{"formula": "In4P2AsSb", "sg": "P-4m2", "case": "pressurized to 8 GPa", "xc": "DFT-PBE", "theoretical band gap [eV]": 0.24}
{"formula": "Pt4GeSi3", "sg": "R3m", "xc": "SevenNet-l3i5 (machine-learned potential)", "lowest optical phonon at the zone centre (negative if imaginary) [cm⁻¹]": -51.08}
{"formula": "Cu2FeSSe2", "sg": "P3m1", "case": "ε_[11-20] = +1%, uniaxial", "xc": "DFT-PBEsol", "magnetic moment [μB/atom]": 0.30}
{"formula": "TaMoSSe3", "sg": "P3m1", "xc": "rSCAN", "remark": "doubtful: it includes the strain energy of another functional's geometry", "formation energy [eV/atom]": -0.88}